lithium tetrahydridogallate (Cmcm) / G₀W₀@r²SCAN (with r²SCAN's spin-orbit coupling added) / calculated least direct gap by G0W0 with spin-orbit coupling 7.90 eV / calculated excess of the least direct gap over the band gap by G0W0 with spin-orbit coupling 0.76 eV